According to PET-OMAD-S (machine-learned potential), Sn₂Cu [Fm-3m] (remark: without LO-TO splitting) has a highest zone-center phonon of 131 cm⁻¹. At the r2SCAN meta-GGA level, AlCu₇ [Fm-3m] (on the lattice of Rh7Al) (remark: without LO-TO splitting) shows a highest zone-center phonon of 231 cm⁻¹. According to r2SCAN meta-GGA, CuCo₂Nb [Fm-3m] (-1.5% biaxial strain in the (001) plane) (remark: without LO-TO splitting) has a highest zone-center phonon of 256 cm⁻¹. At the N12 level, HgMg₂SSe₂ [P3m1] (remark: without LO-TO splitting) shows a highest zone-center phonon of 330 cm⁻¹. According to GGA-PBEsol, Al3NPAs [Imm2] (at 7.5 GPa) (remark: without LO-TO splitting) has a highest zone-center phonon of 572 cm⁻¹. At the GGA-PBEsol level, InCuTe₂ [I-42d] (-1.5% biaxial strain in the (110) plane) (remark: without LO-TO splitting) shows a highest zone-center phonon of 187 cm⁻¹. At the HSE06 hybrid DFT level, Ni₂Nb₃ [I4/mmm] (remark: without LO-TO splitting) shows a highest zone-center phonon of 248 cm⁻¹. At the HSE06 hybrid DFT level, TaHfCa₂Sb₄ [P2/m] (remark: without LO-TO splitting) shows a highest zone-center phonon of 211 cm⁻¹. At the GGA-PBEsol level, Mn₆Ta₃ZrHf₂ [Cmmm] (remark: without LO-TO splitting) shows a highest zone-center phonon of 274 cm⁻¹. At the r2SCAN+D3(BJ) level, Ta₂Se [P4/nmm] (+2.4% uniaxial strain along [100]) (remark: without LO-TO splitting) shows a highest zone-center phonon of 221 cm⁻¹. According to PET-MAD-S 1.6+D3(BJ) (machine-learned potential), HfZrSnS6 [Cm] (remark: without LO-TO splitting) has a highest zone-center phonon of 340 cm⁻¹. According to r2SCAN meta-GGA, FrKF2 [R-3m] (remark: without LO-TO splitting) has a highest zone-center phonon of 240 cm⁻¹.